Formula; Space group; Method; Result
Ba2GaPd6Si; C2/m, No. 12; r²SCAN; "ω_p 2.99 eV; root mean square (RMS) electron velocity on the Fermi surface 4.39 ×10⁵ m/s; ρλ 27.4 ×10⁻¹⁶ Ω m²; smallest intraband plasma frequency 2.67 eV; ω_p,max 3.28 eV; best-axis ρλ 22.8 ×10⁻¹⁶ Ω m²"
Ni2Y2Zn3; C2/m, No. 12; r²SCAN; "ω_p 3.94 eV; root mean square (RMS) electron velocity on the Fermi surface 4.54 ×10⁵ m/s; ρλ 15.5 ×10⁻¹⁶ Ω m²; smallest intraband plasma frequency 3.04 eV; ω_p,max 4.74 eV; best-axis ρλ 11.4 ×10⁻¹⁶ Ω m²"
Au6InMg5; Immm, No. 71; r²SCAN; "ω_p 7.19 eV; root mean square (RMS) electron velocity on the Fermi surface 11.7 ×10⁵ m/s; ρλ 11.6 ×10⁻¹⁶ Ω m²; smallest intraband plasma frequency 6.61 eV; ω_p,max 7.65 eV; best-axis ρλ 10.3 ×10⁻¹⁶ Ω m²"
AuSiY; P-6m2, No. 187; r²SCAN; "ω_p 4.57 eV; root mean square (RMS) electron velocity on the Fermi surface 5.79 ×10⁵ m/s; ρλ 15.1 ×10⁻¹⁶ Ω m²; smallest intraband plasma frequency 4.43 eV; ω_p,max 4.63 eV; best-axis ρλ 14.0 ×10⁻¹⁶ Ω m²"
P2Pd5Sr2; P4/mmm, No. 123; r²SCAN; "ω_p 3.21 eV; root mean square (RMS) electron velocity on the Fermi surface 4.52 ×10⁵ m/s; ρλ 24.1 ×10⁻¹⁶ Ω m²; smallest intraband plasma frequency 3.16 eV; ω_p,max 3.30 eV; best-axis ρλ 23.4 ×10⁻¹⁶ Ω m²"
AuBa6PdRh2; R3, No. 146; r²SCAN; "ω_p 2.25 eV; root mean square (RMS) electron velocity on the Fermi surface 3.39 ×10⁵ m/s; ρλ 34.8 ×10⁻¹⁶ Ω m²; smallest intraband plasma frequency 1.98 eV; ω_p,max 2.71 eV; best-axis ρλ 25.3 ×10⁻¹⁶ Ω m²"
As2AuBa2Pt; P-6m2, No. 187; r2SCAN+rVV10; "ω_p 3.38 eV; root mean square (RMS) electron velocity on the Fermi surface 7.18 ×10⁵ m/s; ρλ 33.1 ×10⁻¹⁶ Ω m²; smallest intraband plasma frequency 0.23 eV; ω_p,max 4.14 eV; best-axis ρλ 22.1 ×10⁻¹⁶ Ω m²"
InPd2Ti2; P4/mbm, No. 127; r²SCAN; "ω_p 3.64 eV; root mean square (RMS) electron velocity on the Fermi surface 3.43 ×10⁵ m/s; ρλ 13.9 ×10⁻¹⁶ Ω m²; smallest intraband plasma frequency 2.62 eV; ω_p,max 5.11 eV; best-axis ρλ 8.23 ×10⁻¹⁶ Ω m²"
AuGeSi; Pmm2, No. 25; r²SCAN; "ω_p 3.97 eV; root mean square (RMS) electron velocity on the Fermi surface 9.12 ×10⁵ m/s; ρλ 28.8 ×10⁻¹⁶ Ω m²; smallest intraband plasma frequency 1.25 eV; ω_p,max 6.12 eV; best-axis ρλ 12.3 ×10⁻¹⁶ Ω m²"
InPd5Sc6; Immm, No. 71; r²SCAN; "ω_p 4.64 eV; root mean square (RMS) electron velocity on the Fermi surface 4.83 ×10⁵ m/s; ρλ 11.8 ×10⁻¹⁶ Ω m²; smallest intraband plasma frequency 4.09 eV; ω_p,max 4.95 eV; best-axis ρλ 10.6 ×10⁻¹⁶ Ω m²"
filled skutterudite P12Ru4Y; -; r²SCAN; "ω_p 1.61 eV; root mean square (RMS) electron velocity on the Fermi surface 2.32 ×10⁵ m/s; ρλ 51.9 ×10⁻¹⁶ Ω m²"
In2GaBi2; Ibam; r2SCAN+rVV10; "ω_p 6.44 eV; root mean square (RMS) electron velocity on the Fermi surface 9.42 ×10⁵ m/s; ρλ 12.0 ×10⁻¹⁶ Ω m²; smallest intraband plasma frequency 5.18 eV; ω_p,max 7.55 eV; best-axis ρλ 9.27 ×10⁻¹⁶ Ω m²"
Pd3Sb4Sr2Ti; P-4m2, No. 115; r²SCAN; "ω_p 3.08 eV; root mean square (RMS) electron velocity on the Fermi surface 5.18 ×10⁵ m/s; ρλ 31.4 ×10⁻¹⁶ Ω m²; smallest intraband plasma frequency 0.26 eV; ω_p,max 3.76 eV; best-axis ρλ 21.0 ×10⁻¹⁶ Ω m²"
YSc2Sn; Cmcm; r²SCAN; "ω_p 1.07 eV; root mean square (RMS) electron velocity on the Fermi surface 1.38 ×10⁵ m/s; ρλ 65.0 ×10⁻¹⁶ Ω m²; smallest intraband plasma frequency 0.76 eV; ω_p,max 1.43 eV; best-axis ρλ 40.2 ×10⁻¹⁶ Ω m²"
Y3ScIn2; Cmmm; r²SCAN; "ω_p 2.37 eV; root mean square (RMS) electron velocity on the Fermi surface 2.86 ×10⁵ m/s; ρλ 26.0 ×10⁻¹⁶ Ω m²; smallest intraband plasma frequency 2.05 eV; ω_p,max 2.58 eV; best-axis ρλ 22.7 ×10⁻¹⁶ Ω m²"
Mn5Nb6Ru; Immm, No. 71; r²SCAN; "ω_p 4.70 eV; root mean square (RMS) electron velocity on the Fermi surface 6.03 ×10⁵ m/s; ρλ 13.9 ×10⁻¹⁶ Ω m²; smallest intraband plasma frequency 4.58 eV; ω_p,max 4.86 eV; best-axis ρλ 12.9 ×10⁻¹⁶ Ω m²"
AlNiY3; Pnma, No. 62; r²SCAN; "ω_p 2.57 eV; root mean square (RMS) electron velocity on the Fermi surface 2.78 ×10⁵ m/s; ρλ 21.9 ×10⁻¹⁶ Ω m²; smallest intraband plasma frequency 1.78 eV; ω_p,max 3.59 eV; best-axis ρλ 11.7 ×10⁻¹⁶ Ω m²"
Cu2In; Fd-3m, No. 227; r²SCAN; "ω_p 6.53 eV; root mean square (RMS) electron velocity on the Fermi surface 10.1 ×10⁵ m/s; ρλ 12.2 ×10⁻¹⁶ Ω m²"
AgIrSc4; F-43m, No. 216; r²SCAN; "ω_p 1.24 eV; root mean square (RMS) electron velocity on the Fermi surface 1.13 ×10⁵ m/s; ρλ 39.6 ×10⁻¹⁶ Ω m²"
Sc6C3S2; C2/m; r²SCAN; "ω_p 2.20 eV; root mean square (RMS) electron velocity on the Fermi surface 3.14 ×10⁵ m/s; ρλ 34.5 ×10⁻¹⁶ Ω m²; smallest intraband plasma frequency 2.05 eV; ω_p,max 2.48 eV; best-axis ρλ 26.6 ×10⁻¹⁶ Ω m²"
SrPt2Al3; C2/m; r²SCAN; "ω_p 3.85 eV; root mean square (RMS) electron velocity on the Fermi surface 5.84 ×10⁵ m/s; ρλ 20.4 ×10⁻¹⁶ Ω m²; smallest intraband plasma frequency 2.38 eV; ω_p,max 5.18 eV; best-axis ρλ 11.9 ×10⁻¹⁶ Ω m²"
Y2Zn6Sn3; P-62m; r²SCAN; "ω_p 2.57 eV; root mean square (RMS) electron velocity on the Fermi surface 5.16 ×10⁵ m/s; ρλ 39.3 ×10⁻¹⁶ Ω m²; smallest intraband plasma frequency 2.47 eV; ω_p,max 2.77 eV; best-axis ρλ 33.6 ×10⁻¹⁶ Ω m²"
AgNiO6Pu; P-31c, No. 163; r2SCAN+U; "ω_p 0.46 eV; root mean square (RMS) electron velocity on the Fermi surface 0.99 ×10⁵ m/s; ρλ 249 ×10⁻¹⁶ Ω m²; smallest intraband plasma frequency 0.37 eV; ω_p,max 0.60 eV; best-axis ρλ 162 ×10⁻¹⁶ Ω m²"
Au3Mg4Zn; P4/mmm, No. 123; r²SCAN; "ω_p 8.08 eV; root mean square (RMS) electron velocity on the Fermi surface 12.6 ×10⁵ m/s; ρλ 9.87 ×10⁻¹⁶ Ω m²; smallest intraband plasma frequency 7.85 eV; ω_p,max 8.20 eV; best-axis ρλ 9.59 ×10⁻¹⁶ Ω m²"
CaNiZn; Pnma, No. 62; r²SCAN; "ω_p 4.15 eV; root mean square (RMS) electron velocity on the Fermi surface 5.25 ×10⁵ m/s; ρλ 15.6 ×10⁻¹⁶ Ω m²; smallest intraband plasma frequency 3.70 eV; ω_p,max 4.63 eV; best-axis ρλ 12.5 ×10⁻¹⁶ Ω m²"
SSb2Ti6; P-62m, No. 189; r²SCAN; "ω_p 1.97 eV; root mean square (RMS) electron velocity on the Fermi surface 1.69 ×10⁵ m/s; ρλ 23.7 ×10⁻¹⁶ Ω m²; smallest intraband plasma frequency 1.66 eV; ω_p,max 2.46 eV; best-axis ρλ 15.4 ×10⁻¹⁶ Ω m²"
Ba3In9Sn2; Immm, No. 71; r²SCAN; "ω_p 3.53 eV; root mean square (RMS) electron velocity on the Fermi surface 6.01 ×10⁵ m/s; ρλ 25.8 ×10⁻¹⁶ Ω m²; smallest intraband plasma frequency 3.42 eV; ω_p,max 3.61 eV; best-axis ρλ 24.5 ×10⁻¹⁶ Ω m²"
BaGePt; P2_13, No. 198; r²SCAN; "ω_p 2.49 eV; root mean square (RMS) electron velocity on the Fermi surface 5.53 ×10⁵ m/s; ρλ 44.4 ×10⁻¹⁶ Ω m²"
C2Hf4PS; P-6m2, No. 187; r²SCAN; "ω_p 3.97 eV; root mean square (RMS) electron velocity on the Fermi surface 5.25 ×10⁵ m/s; ρλ 17.4 ×10⁻¹⁶ Ω m²; smallest intraband plasma frequency 2.39 eV; ω_p,max 4.55 eV; best-axis ρλ 13.7 ×10⁻¹⁶ Ω m²"
FeIrPtTa; Pmmm, No. 47; r²SCAN; "ω_p 4.29 eV; root mean square (RMS) electron velocity on the Fermi surface 5.59 ×10⁵ m/s; ρλ 16.2 ×10⁻¹⁶ Ω m²; smallest intraband plasma frequency 4.15 eV; ω_p,max 4.47 eV; best-axis ρλ 14.6 ×10⁻¹⁶ Ω m²"
CaY3Zn2; P4/mmm, No. 123; r²SCAN; "ω_p 2.63 eV; root mean square (RMS) electron velocity on the Fermi surface 2.69 ×10⁵ m/s; ρλ 22.0 ×10⁻¹⁶ Ω m²; smallest intraband plasma frequency 1.78 eV; ω_p,max 2.97 eV; best-axis ρλ 18.2 ×10⁻¹⁶ Ω m²"
Ga6Yb; P4/nbm, No. 125; r²SCAN; "ω_p 4.45 eV; root mean square (RMS) electron velocity on the Fermi surface 6.55 ×10⁵ m/s; ρλ 17.2 ×10⁻¹⁶ Ω m²; smallest intraband plasma frequency 2.90 eV; ω_p,max 5.05 eV; best-axis ρλ 13.6 ×10⁻¹⁶ Ω m²"